SOGGA run on TaW3 (Immm), (100) surface, 9.5 Å film finished: vacuum work function = 4.2 eV
PBEsol run on Ge4C, (11-20) film, about 7 Å thick ({110} on the underlying cubic axes), with Sn for the outermost Ge finished: vacuum work function = 4.3 eV
r2SCAN run on Ir5Ta4Zn (P4/mmm, tetragonal), (110) slab, 8.1 Å film finished: vacuum work function = 4.6 eV
PBEsol run on Ba2Cd (I4/mmm, tetragonal), (110) slab, 8.9 Å film finished: vacuum work function = 2.6 eV